clean (111) facet of Pt, H2O adsorbed on a full inhibitor layer of (dimethylamino)trimethylsilane (bound by SiMe3(NMe2) → SiC5H14N* + ½ H2; 1.8 per nm²), slab cell with a surface area of 1.67 nm²
functional: r²SCAN+rVV10
change in the cell's dipole moment on adsorption (positive if its positive end points outward): -0.18 e Å
change in work function on adsorption: 0.20 eV
zero-point correction to the adsorption energy: 0.05 eV
harmonic entropy of adsorption (250 °C, 1 bar): -123 J/(mol K)

silanol-terminated SiO2(101) in the α-cristobalite structure, αOH = 4.9 OH/nm² (single silanols only), reaction O-TaCl4* + GeH4 → O-TaHCl3* + GeH3Cl (ligand swap with a co-reactant; following O-H* + TaCl5 → O-TaCl4* + HCl; the grafted Ta is bonded to one O and one OH of the surface), lateral cell area of 1.63 nm²
functional: HSE06-D3(BJ)//r²SCAN+rVV10
remark: not checked against measurements
activation barrier (from the adsorbed state): 1.03 eV
transition-state energy (relative to the separated reactants): 0.66 eV
reverse barrier (from the adsorbed products): 0.37 eV
overall barrier (largest rise from any state to a later one, desorption included): 1.12 eV

PF5 adsorbed on hydroxylated α-Al2O3(0001), with 15.3 bridging OH per nm², coverage 0.73 per nm², intact
functional: r²SCAN+rVV10
remark: at best metastable, as a reacted form is lower in r2SCAN+rVV10; a bond of the surface opens
net Bader charge on the adsorbate: -0.14 e
vacuum level shift on adsorption: 1.24 eV

MeOH adsorbed on Si(111), with one H on each top Si atom, associative (non-dissociative) adsorption at 0.87 nm⁻²
functional: CCSD(T)-corrected RPA+rSE//r²SCAN+rVV10
remark: not checked against measurements
adsorption energy (negative if bound): -0.17 eV

clean RuAl(110) surface, intact adsorbed Si(OEt)4, at a coverage of 1.00/nm²
functional: r²SCAN on r²SCAN+rVV10 geometries
remark: at best metastable, as a reacted form is lower
work function with the adsorbate: 3.56 eV

gas-phase addition Nb((CH3)3CN)(N(CH3)2)3 + H2 → NbH((CH3)3CNH)(N(CH3)2)3
functional: ωB97X-D3(BJ)
reaction entropy at 298 K and 1 bar: -114.5 J/(mol K)
zero-point contribution to the reaction enthalpy: 23.7 kJ/mol

extra O atom at an interstitial site near the amorphous HfO2/amorphous InGaZnO4 interface, 0.5 Å into the amorphous HfO2 from interface 1, bonded to 1 Hf + 1 O + 1 Zn at charge 0, bonded to 1 Hf + 1 In + 1 Zn at charge -2
functional: r²SCAN
remark: one site in one model; shallow levels aren't counted; includes a wider rearrangement of the stack; its depth differs with its charge
stable charge with the Fermi level at the VBM of amorphous InGaZnO4: 0.00 e
stable charge with the Fermi level at the CBM of amorphous InGaZnO4: -2 e

SiF3N(CH3)2 adsorbed on Si-terminated tetragonal MoSi2(112)
functional: optB88-vdW//rev-vdW-DF2
remark: the same calculation in rev-vdW-DF2 missed its lab check on binding energies
harmonic free energy of adsorption at 10 Pa (200 °C): 0.51 eV
harmonic free energy of adsorption at 10 Pa (300 °C): 0.79 eV
harmonic free energy of adsorption at 10 Pa (400 °C): 1.07 eV